Simulation summary

rev-vdW-DF2 run on Ti3VSi8 (C2) finished: N(E) within ~0.4 eV of E_F = 0.385 states/eV per atom
HSE run on cubic Co26Pb (Fm-3m) finished: N(E) within ~0.4 eV of E_F = 0.396 states/eV per atom, spin polarisation of the electronic states near the Fermi level = -43.20 %, maximum local spin moment = 2.001 Bohr magnetons
AM05 run on CoAg (P-3m1), Ni substituting for Co (3-fold site), 25% Ni finished: N(E) within ~0.4 eV of E_F = 1.068 states/eV per atom, spin polarisation of the electronic states near the Fermi level = -70.33 %, total magnetization of the cell = 5.835 Bohr magnetons, maximum local spin moment = 1.783 Bohr magnetons
r²SCAN run on orthorhombic Mo3VS4Se4 (Imm2) finished: N(E) within ~0.4 eV of E_F = 0.292 states/eV per atom
TASK run on rhombohedral Ta4MoSSe9 (R3m), neutral antisite S on the Se sublattice (site 2 of 9), supercell size: 45 atoms finished: N(E) within ~0.4 eV of E_F = 0.490 states/eV per atom
LDA run on rhombohedral TaWMoP3 (R3), neutral W vacancy, supercell size: 24 atoms finished: N(E) within ~0.4 eV of E_F = 0.367 states/eV per atom
WC run on hexagonal Sc2S (P6_3mc) finished: N(E) within ~0.4 eV of E_F = 0.982 states/eV per atom
LAK run on orthorhombic Nb5Ir7 (Pmm2), Ta-on-Nb substitution (site 2 of 3), dopant: Ta, 20% finished: N(E) within ~0.4 eV of E_F = 0.728 states/eV per atom
HSE run on orthorhombic TaNbMoP3 (Amm2) finished: N(E) within ~0.4 eV of E_F = 0.225 states/eV per atom
OFR2 run on monoclinic HfTaVSi6 (P2), Ga-on-Si substitution (next to 1 Hf, 5 Si, 1 Ta and 3 V), 1/24 substitution finished: N(E) within ~0.4 eV of E_F = 0.296 states/eV per atom
LDA run on monoclinic Y8P3S4 (C2/m), neutral Y vacancy (next to 3 P and 3 S), supercell size: 30 atoms finished: N(E) within ~0.4 eV of E_F = 0.349 states/eV per atom
SG4 run on tetragonal Ca2Mg5As3N2 (I4/mmm), neutral Ca vacancy, supercell size: 24 atoms finished: N(E) within ~0.4 eV of E_F = 0.583 states/eV per atom
r²SCAN run on cubic V6MnIn (Pm-3), neutral vanadium vacancy, supercell size: 32 atoms finished: N(E) within ~0.4 eV of E_F = 1.041 states/eV per atom
GGA-PBEsol run on Ti2O3 (Immm), Zr substituting for Ti, 7.14% Zr finished: N(E) within ~0.4 eV of E_F = 0.447 states/eV per atom
HISS run on trigonal RhCoCu2Al6 (P3m1) finished: N(E) within ~0.4 eV of E_F = 0.236 states/eV per atom
LDA run on 3C-SrIrO3 finished: N(E) within ~0.4 eV of E_F = 0.634 states/eV per atom
SOGGA run on monoclinic NbTe2 (C2/m) finished: N(E) within ~0.4 eV of E_F = 0.463 states/eV per atom
r²SCAN+SOC run on monoclinic Hf5TiCN5 (Pm), neutral N vacancy (site 1 of 5), supercell size: 24 atoms finished: N(E) within ~0.4 eV of E_F = 0.316 states/eV per atom
r²SCAN+SOC run on W3Mo2Ge2Si8 (C2/m) finished: N(E) within ~0.4 eV of E_F = 0.116 states/eV per atom
r²SCAN run on Sn2GeSi (C2/m) finished: N(E) within ~0.4 eV of E_F = 0.133 states/eV per atom
GGA-PBEsol run on tetragonal Sc5Pt4Sn (P4/mmm), Ti-on-Sc substitution (site 3 of 3), 1/20 substitution finished: N(E) within ~0.4 eV of E_F = 0.724 states/eV per atom
r²SCAN run on cubic VCo7 (Fm-3m), Mn-on-vanadium substitution, 1/4 substitution (remark: doubtful) finished: N(E) within ~0.4 eV of E_F = 0.719 states/eV per atom, spin polarisation of the electronic states near the Fermi level = -56.02 %, total magnetization of the cell = 46.1 Bohr magnetons, maximum local spin moment = 3.589 Bohr magnetons
r²SCAN run on Ti2Rh6B (Fm-3m), Zr substituting for Ti, 1 in 8 finished: N(E) within ~0.4 eV of E_F = 0.536 states/eV per atom
r²SCAN+D3(BJ) run on 2H-niobium disulfide, Ca-on-Nb substitution, 1/8 substitution finished: N(E) within ~0.4 eV of E_F = 0.531 states/eV per atom
SOGGA run on tetragonal WMoPt2 (P4/mmm), neutral Mo vacancy, supercell size: 32 atoms (remark: doubtful: the average over energy may be far from the value at the Fermi level itself, and can even change the other way) finished: N(E) within ~0.4 eV of E_F = 0.764 states/eV per atom
LDA run on tetragonal Ir5Sn7 (I4mm) finished: N(E) within ~0.4 eV of E_F = 0.394 states/eV per atom
GGA-PBEsol run on rhombohedral Cr2Hf2WC5 (R-3m) finished: N(E) within ~0.4 eV of E_F = 0.497 states/eV per atom, spin polarisation of the electronic states near the Fermi level = 32.85 %, maximum local spin moment = 1.595 Bohr magnetons
GGA-PBEsol run on hexagonal BaMg2 (P6_3/mmc), neutral Mg vacancy (12-fold site), supercell size: 36 atoms finished: N(E) within ~0.4 eV of E_F = 0.850 states/eV per atom
HSE run on MoPt2-type WPt2, Ca-on-Pt substitution, dopant: Ca, 10% finished: N(E) within ~0.4 eV of E_F = 0.468 states/eV per atom
optPBE-vdW run on Mn6Fe6CoNi2 (Cm) (remark: doubtful) finished: N(E) within ~0.4 eV of E_F = 1.420 states/eV per atom, spin polarisation of the electronic states near the Fermi level = -3.76 %, maximum local spin moment = 1.044 Bohr magnetons
GGA-PBEsol run on monoclinic Sn4AsSeS2 (P2/m), neutral antisite As on the Se sublattice, supercell size: 32 atoms finished: N(E) within ~0.4 eV of E_F = 0.418 states/eV per atom
HSE run on rhombohedral IrCoNi2Al4 (R-3m), neutral antisite Co on the Ni sublattice, supercell size: 32 atoms finished: N(E) within ~0.4 eV of E_F = 0.175 states/eV per atom, spin polarisation of the electronic states near the Fermi level = 33.01 %, total magnetization of the cell = 9.113 Bohr magnetons, maximum local spin moment = 1.567 Bohr magnetons